First-principles data

Calculations on rhodplumsite (Rh3Pb2S2) with r2SCAN yield a nearest neighbours (Rh–S) of 2.32 Å and a nearest neighbours (Rh–Pb) of 2.86 Å.